According to PBEsol, ordered Ga0.5Al0.5P (space group R3m) (applied [0001]–[1-100] shear of +2.4%) has an average electron effective mass of 0.26 m_0.
As measured, SiO2 (amorphous) has an electron mass of 0.5 m_e (film, tunnelling effective mass, thermally grown thin oxide, Fowler-Nordheim tunnelling). According to LDA, silica (SiO2) (space group P213) has an average electron effective mass of 0.54 m_0.
According to LDA, ordered MoSe1.5Te0.5 (space group P3m1) has an average electron effective mass of 0.50 m_0.
At the r2SCAN+SOC level, AgTlSe (space group Pnma) shows an average electron effective mass of 0.26 m_0.
According to PBE, ordered Cd0.75Zn0.25Se (space group P21) (+0.5% uniaxial strain parallel to [001]) has an average electron effective mass of 0.08 m_0.
At the PBEsol level, ordered InGa0.5Al0.5S3 (space group P-6m2) shows an average electron effective mass of 0.09 m_0.
At the GLLB-SC level, the hafnium tin sulfide HfSnS4 (space group P3m1) (applied [1-100]–[11-20] shear of +1.5%) (remark: doubtful) shows an average electron effective mass of 0.59 m_0.
According to PBE, the strontium hafnium tin oxide Sr2HfSnO6 (space group P4/m) (+0.8% uniaxial strain parallel to [100]) (remark: doubtful) has an average electron effective mass of 0.38 m_0.
According to PBEsol, YGaAl2N4 (space group P-42m) (+1% uniaxial strain along [001], other dimensions held) has an average electron effective mass of 0.23 m_0.
At the vdW-DF-cx level, ordered MgSi0.5Ge0.5O3 (space group Cm) shows an average electron effective mass of 0.36 m_0.
According to PBEsol, the lithium yttrium bismuth sulfide Li2YBiS4 (space group C2/m) has an average electron effective mass of 0.38 m_0.
At the r2SCAN level, the lead iron tantalum oxide Pb4FeTaO8 (space group Cmmm) (remark: doubtful) shows an average electron effective mass of 0.85 m_0.